Simulation summary

formula & symmetry & theory & result \\
\hline
K$_{2}$AcIO$_{6}$ & Fm$\bar{3}$m & DFT (r2SCAN) & K 3p orbital occupancy per atom 6.0; DOS-weighted average of E − E$_{VBM}$ over occupied K 3p states -11.95 eV; Ac 6d orbital occupancy per atom 1.2; DOS-weighted average of E − E$_{VBM}$ over occupied Ac 6d states -2.76 eV; Ac 5f orbital occupancy per atom 0.5; DOS-weighted average of E − E$_{VBM}$ over occupied Ac 5f states -2.03 eV \\
Ba3Zr2S7 & P42/mnm & r2SCAN+rVV10 & ΔE$_{f}$ -2.21 eV atom⁻¹ \\